Calculated properties

Within r²SCAN+rVV10 on rescaled r²SCAN geometries, the V_W–S complex in WC (tungsten monocarbide) in #187 (S adjacent to 2 C) (remark: not checked against measurements) is found to have a binding energy of interstitial S to the vacancy (positive if they attract, without zero-point energy) of 5.66 eV and a binding energy of interstitial S to the vacancy (positive if they attract, with zero-point energy from r2SCAN) of 5.69 eV.